First-principles data

Compound & Symmetry & Case & Method & net magnetic moment μ [Bohr magnetons per atom] \\
\hline
Fe$_2$HfSi$_2$ & Pbcm & - & hybrid DFT (HSE06) & 0.6 \\
Fe$_4$GaAl$_5$ (110) & P4/mmm & 6.2 Å slab & hybrid DFT (HSE06) & 0.9 \\
VMn$_3$Te$_8$ & R$\bar{3}$m & freestanding sheet, 1L & hybrid DFT (HSE06) & 0.9 \\
NiAlS$_2$ & I$\bar{4}$2d & - & hybrid DFT (HSE06) & 0.2 \\